First-principles data

Calculations on the reaction PhEt* → cyclo[C(CHCH3)CHCHCHCHCH]* + H* on Ru(0001) (PhEt: ethylbenzene) with r²SCAN+rVV10//rev-vdW-DF2 (remark: the same calculation in rev-vdW-DF2 missed its lab check) yield an activation barrier from the adsorbed reactant of 0.13 eV and an energy of the transition state relative to the gas-phase reactant of -2.91 eV.
Calculations on loss of a C atom from CH₂C* to the Mo(111) surface, leaving CH₂* + C* with r²SCAN+rVV10//rev-vdW-DF2 (remark: the same calculation in rev-vdW-DF2 missed its lab check) yield an activation barrier from the adsorbed reactant of 0.87 eV.